Computed values

Calculations on wurtzite ZnO with zirconium substituted on 4.17% of cation sites and a compensating cation-vacancy concentration of 4.17% of cation sites (cell and ions relaxed to zero stress, single Zn44Zr2O48 SQS cell) with r2SCAN+rVV10 (remark: not checked against measurements) yield a longitudinal wave velocity along the c axis at constant electric displacement of 5.70 km s⁻¹.